Computed values

Compound, Symmetry, Case, Functional, Remark, Result
low-cristobalite SiO₂(101) (single-silanol coverage: 4.9 nm⁻²), -, "band of the Si-C stretch of CH2 bonded to C and Si (mixed with the symmetric Si-O stretch of O bonded to two Si; skeletal bend at Si bonded to C, two Cl and O; one mode per cell) at the reacting site after the step O-H* + Si(nPr)Cl3 → O-Si(nPr)Cl2* + HCl, 1.6 nm² supercell", rev-vdW-DF2, such values missed their lab check in r2SCAN+rVV10; the product may have lower forms, harmonic wavenumber 762 cm-1
"hydroxylated α-Al2O3(0001), with 15.3 bridging OH per nm²", -, "band of the O-H stretch of weakly hydrogen-bonded OH bonded to two Al (one mode per cell) at the reacting site after the step O-H* + MoOCl4 → O-MoOCl3* + HCl, 1.4 nm² cell", rev-vdW-DF2, such values missed their lab check in r2SCAN+rVV10; the product may have lower forms, harmonic wavenumber 3558 cm-1
otherwise H-covered Si(110), -, "gain peak (mostly the antisymmetric C-H stretch of CH3 bonded to Ga) in the infrared difference spectrum (after less before, reacting groups only, field normal to the surface, 20 cm-1 line width) of the step Ga(CH3)3(g) → Ga(CH3)2* + CH3* (at two bonded surface atoms (bare Si and bare Si)), 1.3 nm² cell", r2SCAN+rVV10, the product may have lower forms, harmonic wavenumber 3109 cm-1
cubic Y₂O₃, "Ia-3, #206", "O self-interstitial complexed with the O self-interstitial, charge 0, C1 symmetry, local vibrational mode: the 2nd highest of 2, mainly a stretch of O-O", HSE06 at r2SCAN's lattice, "its lab check passed, but had no case like this", harmonic wavenumber 1001 cm-1
wurtzite GaN, -, "Sc-for-Ga substitution complexed with the N self-interstitial, charge +1, Cs symmetry, local vibrational mode: the 2nd highest of 2, in a phonon gap", PBEsol at r2SCAN's lattice, "its lab check passed, but had no case like this", harmonic wavenumber 379 cm-1
β-Si3N4(0001) with 6.0 NH2 and 6.0 NH per nm², -, "band of the symmetric N-H stretch of hydrogen-bonded NH2 bonded to Hf and Si (one mode per cell) at the reacting site before the step N-HfCl3* + N2H4 → N-HfCl2(NHNH2)* + HCl (earlier: HfCl4 binds at N-H and loses Cl as HCl), 1.5 nm² cell", rev-vdW-DF2, such values missed their lab check in r2SCAN+rVV10, harmonic wavenumber 3267 cm-1
A-type La₂O₃, -, "Si-for-La substitution complexed with the H interstitial, charge 0, Cs symmetry, local vibrational mode: the 3rd highest of 7, shared by the defect's H and Si", r2SCAN meta-GGA, "its lab check passed, but had no case like this", "harmonic wavenumber 886 cm-1; harmonic wavenumber (70-site cell, one k-point) 872 cm-1; harmonic wavenumber (D in place of the defect's H) 880 cm-1; harmonic wavenumber (³⁰Si in place of ²⁸Si at the defect's Si) 875 cm-1; harmonic wavenumber (¹⁸O in place of ¹⁶O at an O 1.65 Å from the defect's Si) 871 cm-1"
bixbyite In₂O₃, -, "Mo-for-In substitution complexed with the O self-interstitial, charge 0, C1 symmetry, local vibrational mode: the highest of 6", r2SCAN meta-GGA, "its lab check passed, but had no case like this", harmonic wavenumber 808 cm-1; harmonic wavenumber (¹⁸O in place of ¹⁶O at the defect's O) 782 cm-1; harmonic wavenumber (¹⁸O in place of ¹⁶O at an O 2.39 Å from the defect's O) 802 cm-1
H-covered 4H-SiC(0001) with bilayer steps, -, "band of the bend of CH bonded to three Si (mixed with the antisymmetric Si-C stretch of CH bonded to three Si; 4 modes per cell) at the reacting site before the step H* + H* → H2(g) (at two neighbouring atoms of a step's edge (C-H and C-H); with very narrow terraces), 2.6 nm² cell", r2SCAN+rVV10, -, harmonic wavenumber (intensity-weighted mean) 957 cm-1; harmonic wavenumber with D in place of H 812 cm-1
rock-salt MgO, -, "B-for-Mg substitution, charge 0, C3v symmetry, local vibrational mode: the 2nd highest of 2, 2-fold degenerate", HSE06 at r2SCAN's lattice, "its lab check passed, but had no case like this", harmonic wavenumber 798 cm-1
amorphous HfO₂ with 6.7 OH/nm², -, "band of the torsion of OH bonded to Hf (one mode per cell) at the reacting site before the step O-H* + HfCl4 → O-HfCl3* + HCl, 1.2 nm² supercell", rev-vdW-DF2, "such values missed their lab check in r2SCAN+rVV10; one small patch, and a learned potential made the glass", harmonic wavenumber 670 cm-1
HfZrO₄, "Pc, #7", "Mg-for-Hf substitution complexed with a N-for-O substitution, polar orthorhombic phase, Hf and Zr in alternate (001) planes, charge +3, at a 3-fold site of O, C1 symmetry, local vibrational mode: the 3rd highest of 3", PBEsol at r2SCAN's lattice, "its lab check passed, but had no case like this", harmonic wavenumber 839 cm-1